Calculated properties

Formula; Space group; System; Functional; Remark; Result
Ti6Sb2S; P-62m; -; r2SCAN; -; universal elastic anisotropy index 0.21
Y-Co-Ir-Ga compound YCoIr2Ga4; R-3m; 193Ir Mössbauer spectrum; r2SCAN; -; "quadrupole splitting (QS) at the Ir site -0.24 mm/s; main component Vzz of the EFG tensor at Ir -1.50 ×10²¹ V/m²; η of the EFG at Ir 0.52"
kusachiite (CuBi2O4); -; 2p core orbital of copper, reference: copper, in space group 225; r2SCAN; Divalent Cu's line probably comes out about 2 eV too low, so even the shift's sign may be wrong; "BE relative to the VBM 931.49 eV; XPS chemical shift -1.21 eV; final-state contribution to the CLS -1.17 eV"
Y-Ni-Al compound Y2Ni16Al; R3m; -; r2SCAN + spin-orbit coupling; -; "anisotropy constant K 0.57 MJ/m³; E_MCA 0.052 meV per magnetic atom; magnetic anisotropy field HK 4.5 T; hardness parameter κ 2.66; upper bound on (BH)_max 20 kJ/m³"